We ran r2SCAN+rVV10 on tetragonal Cs2PdCl4 in P4/mmm (300 K) and found that its lattice heat conductivity is 0.78 W/m-K, its k_L (no isotope scattering) is 0.78 W/m-K, its lattice thermal conductivity of a polycrystal with 100 nm grains is 0.61 W/m-K, its lattice heat diffusivity is 0.71 mm²/s, its C_V is 1.10 MJ/(m³ K) and its heat-capacity-weighted anharmonic phonon linewidth as a percentage of frequency is 6.2. When electrons in the conduction band of ZrCuSiAs-type LaZnAsO in P4/nmm is calculated with r2SCAN + SOC (remark: The undoped crystal's own electrons and holes change the coefficient by 10 μV/K or more up to 10¹⁸ per cm³ at 900 K, and the second set's often at heavier doping and lower temperature too. Those values hang on the gap, and on giving electrons and holes the same relaxation time. r2SCAN usually makes a gap too narrow. HSE06 gives these bands a gap of 1.21 eV), the (PF/τ)_max (300 K) is 3.1 ×10¹⁰ W/(m K² s), the (PF/τ)_max (600 K) is 8.7 ×10¹⁰ W/(m K² s) and the (PF/τ)_max (900 K) is 15 ×10¹⁰ W/(m K² s). We ran r2SCAN on cubic Zr3SnO8 in P-43m and found that its static dielectric constant is 35.3. When hole carriers in rhombohedral K4PbF6 in R-3c is calculated with HSE06 + SOC (remark: The holes are so heavy that they may hop rather than move in bands, which the calculation assumes), the Seebeck coefficient (1e+18 cm⁻³ doping, 600 K) is 796 μV/K, the Seebeck coefficient (1e+19 cm⁻³ doping, 600 K) is 598 μV/K, the Seebeck coefficient (1e+20 cm⁻³ doping, 600 K) is 399 μV/K and the Seebeck coefficient (1e+21 cm⁻³ doping, 600 K) is 199 μV/K.